Compound  Symmetry  Case  Theory  Remark  Result
InP  -  P on the In site adjacent to P on the In site, charge -1, spin 1/2, about C1 symmetry, nucleus: P with 2 P at 2.23 to 2.24 Å, part of the defect and with the most spin  r2SCAN on HSE06 geometries  this charge is never the stable one  net spin on the atom (in its Voronoi cell) 0.384 electrons
OH-terminated amorphous Ta$_2$O$_5$ (4.7 OH nm⁻²)  -  N atom (bonded to 2 H and C, and to Ta of the surface) of intact adsorbed aniline, surface coverage 0.79 nm⁻²  PBEsol ΔSCF on r2SCAN+rVV10 geometries  its lab check passed, but had no case like this; one small patch, and a learned potential made the glass; the surface is metastable, as it has a lower form  core-level N 1s binding energy (from the vacuum level of the adsorbate-free surface, calibrated to one measured line) 404.81 eV
defect complex V_O + 2 Cl near the heterointerface of an amorphous SiO$_2$ film on amorphous InGaZnO$_4$  -  within non-crystalline InGaZnO$_4$, 1.3 Å from interface no. 1  HSE  one site in one model; its depth differs with its charge; this method missed its lab check  isotropic O-17 hyperfine coupling of the atom with the most spin (charge state +1) -43.5 MHz
amorphous In-Ga-Zn-O (In:Ga:Zn = 1:1:4)  -  O atom (bonded to 1 In, 1 Ga and 2 Zn; 3.65 Å from the defect) at an O vacancy holding two H (charge +2; as one H on metal and a hydroxyl; the missing O was bonded to 2 In and 2 Zn; nearest metals In at 1.9 Å, Zn at 2.1 Å, Zn at 2.2 Å, Ga at 3.1 Å and In at 3.2 Å)  HSE06 on r2SCAN geometries  such values missed their lab check; a learned potential made the glass  quadrupole coupling C_Q of ¹⁷O 2.20 MHz
reactant complex of the gas-phase oxidative addition MoHCp(CO)2 + HI → MoH2CpI(CO)2  -  multiplicity: singlet  ωB97M-V//ωB97X-D3(BJ)  not checked against measurements  enthalpy at 298 K relative to the separated reactants -78.5 kJ/mol
α-cristobalite SiO2(101) with 2.4 OSiMe3 and 2.4 OH per nm²  -  F atom (bonded to Ta; accepting an H bond from O; one of 4 alike) of intact adsorbed TaF5, coverage 0.61 per nm²  r2SCAN ΔSCF on r2SCAN+rVV10 geometries  its lab check passed, but had no case like this; one of several forms of this termination  core-level F 1s binding energy (from the vacuum level of the adsorbate-free surface, calibrated to one measured line) 690.64 eV
MgSiO$_3$ in the amorphous state  -  reaction Si-O + HBr → Si-Br + H-O of one molecule with one Si-O bond, at one 1.64 Å bond picked for a low transition state, with the attacked Si bonded to 4 O, and the leaving O to 1 Si and 2 Mg at angles of 116° and 134° to the bond, with the molecule beside it, before it reacts  r2SCAN+rVV10  a learned potential made the glass; other bonds change too  distance from the attacked Si to the leaving O 1.63 Å; distance from the attacked Si to the molecule's Br 3.34 Å; distance from the molecule's Br to the transferred H 1.45 Å; distance from the leaving O to the transferred H 2.63 Å
interstitial O in amorphous In-Zn oxide (In:Zn = 1:3)  -  mean over sites  DD-PBE0  a learned potential made the glass; not checked against measurements; it may sooner change its charge at some sites; a lower hop is often missed  lowest single-hop barrier (charge -2, the spare oxide ion moves on) 0.69 eV
the aqueous cleavage of the Si-O bond of Si(CH2CH2CF3)(CH3)2-OSiH3 (a cluster model of a silylated oxide or low-k film) by F⁻  -  3 further explicit waters, etchant at 1 mol/L, associative path  ωB97M-V/SMD//B3LYP-D4  this method missed its lab check  gas-phase electronic part of the Gibbs energy barrier at 25 °C -67.6 kJ/mol; continuum solvation part of the Gibbs energy barrier at 25 °C 78.8 kJ/mol; zero-point part of the Gibbs energy barrier at 25 °C 11.4 kJ/mol; thermal enthalpy part of the Gibbs energy barrier at 25 °C -2.9 kJ/mol; entropic (-TΔS) part of the Gibbs energy barrier at 25 °C 65.3 kJ/mol
cubic Ta  Im$\bar{3}$m, no. 229  vacancy-trapped phosphorus, equilibrated vacancies, P_PH$_3$ = P_H$_2$ = 1 bar, provided no compound phase forms  RPBE on rescaled r2SCAN geometries  not checked against measurements; beyond the dilute limit, so only a formal value  log10 of the solubility in P atoms per host atom (100 °C) 5.4; log10 of the solubility in P atoms per host atom (400 °C) 3.8; log10 of the solubility in P atoms per host atom (800 °C) 3.2
hydroxylated monoclinic ZrO2(-111), with 4.5 bridging OH per nm²  -  O atom (in C9H17N2O3Zr; bonded to 2 O) of the adsorbed product of the step O-Zr(C5H5)(NMe2)2* + O3 → O-Zr(C5H5)(NMe2)(NMeCH2-OOOH)* (earlier: ZrCp(NMe2)3 binds at O-H and loses NMe2 as HNMe2), coverage 0.75 per nm²  r2SCAN ΔSCF on r2SCAN+rVV10 geometries  not checked against measurements; the product may have lower forms; less sure, as electrons probably drifted into a level that the hole pulls down  core-level O 1s binding-energy shift (relative to O bonded to 2 O in gaseous O3) -8.00 eV; final-state (screening) part of the O 1s shift (relative to O bonded to 2 O in gaseous O3) -3.24 eV
diamond-cubic Ge  Fd-3m  Be on Ge's site, charge -2  PBEsol (partly with r2SCAN force constants) + T-matrix  not checked against measurements; from a small supercell, whose images affect the defect strongly; the host's gap nearly or wholly closes in this functional  lowest resonant phonon-scattering frequency (sharp or broad, from the scattering phase shifts) 3.3 THz
p(2×2)-reconstructed clean Si(100) with buckled dimers  -  one impact of a neutral 25 eV Br atom, perpendicular impact on a slab at 0 K, lateral offsets of 1.79 Å from an uppermost Si and 0.84 Å from Si lying 1.4 Å below the top, depth positive below the highest host atom  r2SCAN molecular dynamics  one trajectory, not a mean  kinetic energy of the slab (at 41.1 fs) 2.81 eV; kinetic energy of the slab (at 50.6 fs) 7.10 eV; kinetic energy of the slab (at 166.2 fs) 6.18 eV; kinetic energy of the slab (at 361.2 fs) 7.98 eV; kinetic energy of the slab (at 511.2 fs) 6.25 eV; kinetic energy of the slab (at 694.2 fs) 6.53 eV
In-Zn-O in the amorphous phase (In:Zn at. ratio 1:2)  -  Zn atom (bonded to 4 O; 2.38 Å from the defect) at interstitial H (charge -1; as a hydroxyl; nearest metals Zn at 2.4 Å, Zn at 2.4 Å, In at 2.6 Å, In at 2.7 Å and Zn at 2.7 Å)  LAK on r2SCAN geometries  such values missed their lab check; a learned potential made the glass; it may ionize in a larger cell; metals trap two of the electrons, and in HSE06 such forms are almost never as stable as charge +1; includes a lasting rearrangement of the glass  quadrupole coupling C_Q of ⁶⁷Zn -21.8 MHz
4H-SiC  -  S on the Si site, 4H host, C1-symmetric defect of net charge -2  HSE06 at r2SCAN's lattice  -  mean distance from S to 2 C neighbours (for the defect's S) 1.832 Å
monoclinic BiSbTe$_3$  P2/m, no. 10  Ge on the Te site, ordered alloy, Wyckoff 2n, coordinated by 1 Sb and 2 Bi at an average distance of 3.04 Å  r2SCAN+rVV10  -  Bader charge of the Ge atom (defect charge 0) -0.05 e; Bader charge of the Ge atom (defect charge -2) -0.16 e
H$_2$ adsorbed on Ru(10$\bar{1}$5) precovered with 1.8 chd per nm²  -  1.69 nm² cell, chd: 1,3-cyclohexadiene  rev-vdW-DF2  an adsorbed state may be short-lived; it may split as it lands  shortest bond from adsorbate H to surface Ru 1.74 Å; H-H bond length within the adsorbate 0.95 Å
lone Os ad-atom directly on AlN(10$\bar{1}$0), with no layer in between  -  -  HSE06+D3(BJ)//r2SCAN+rVV10  the same calculation in r2SCAN+rVV10 missed its lab check on metal adatoms; functionals disagree on its spin  adsorption energy from the free atom (negative if bound) -3.452 eV
a-InGaZnO$_4$ obtained at a quenching rate of 3 K ps⁻¹  -  In atom (bonded to 5 O; 3.90 Å from the defect) at an O vacancy with one H 2.1 Å away (charge -1; as H on metal; the missing O was bonded to 2 In, 1 Ga and 1 Zn; the metals nearest to the vacant site are In at 1.3 Å, In at 2.1 Å, Ga at 2.3 Å, Zn at 2.7 Å and Ga at 3.4 Å)  HSE06 on r2SCAN geometries  such values missed their lab check, which had only other elements; a learned potential made the glass; metals trap two of the electrons, and in HSE06 such forms are almost never as stable as charge +1  quadrupole coupling C_Q of ¹¹⁵In -257 MHz
Mg(OH)–amidinate bond cleavage in gaseous Mg(OH)(Me-amd), releasing Me-amd  -  Me-amd: N,N'-dimethylacetamidinato  CCSD(T)//ωB97X-D3(BJ)  not checked against measurements  bond dissociation energy at 0 K 4.42 eV
SiBrI$_3$ adsorbate on the Si-terminated (021) surface of ZrSi$_2$ (axis setting c < a < b)  -  -  r2SCAN+rVV10//rev-vdW-DF2  the same calculation in rev-vdW-DF2 missed its lab check; an adsorbed state has a lower form, perhaps behind a barrier; some starts fell apart, so it may be short-lived  adsorption energy (negative if bound) -0.70 eV; formation energy (against HBr(g), SiH4(g), HI(g) and H2(g)) -3.54 eV
ferroelectric o-phase (Pca21) Hf$_{0.5}$Zr$_{0.5}$O$_2$ (001) layer between two grounded Ti-terminated TiN (111) contacts  -  8 cation planes thick, ordered alloy, rock-salt TiN strained to fit the film, abrupt single-domain model, polarization counted from cubic fluorite, with 1/2 O removed and 1/2 F added for each outermost cation at its top interface, polarized toward the top interface  TASK on r2SCAN+rVV10 geometries  the same calculation in HSE06 missed its lab check  electron barrier (interface that the polarization points away from) 1.15 eV; electron barrier (interface that the polarization points toward) 0.95 eV; hole barrier (interface that the polarization points away from) 4.20 eV; hole barrier (interface that the polarization points toward) 4.40 eV
hafnon (HfSiO$_4$)  -  Bi on the Hf site, charge 0, spin 1/2, about D2d symmetry, nucleus: Si with 4 O at 1.62 to 1.63 Å, 3.03 Å from the atom with the most spin, mean of 2 alike  DD-PBE0 on HSE06 geometries  -  net spin on the atom (in its Voronoi cell) 0.004 electrons
GeSe$_2$ in the amorphous state  -  reaction Se-Se + CH3OH → Se-OCH3 + H-Se of one molecule with one Se-Se bond, at one 2.31 Å bond picked for a low product, with the attacked Se bonded to 1 Se and 1 Ge, and the leaving Se to 1 Se and 1 Ge at an angle of 108° to the bond  r2SCAN+rVV10  not checked against measurements; a learned potential made the glass  energy of the molecule beside the bond before it reacts (relative to the free gas and the empty glass) -0.50 eV